Hf3AuCN [P-3m1] | DFT-r2SCAN | interband ε2 (0.5 eV): 86 | interband ε2 (0.75 eV): 54 | interband ε2 (1 eV): 35 | interband ε2 (1.25 eV): 26 | interband ε2 (1.5 eV): 25 | interband ε2 (2 eV): 16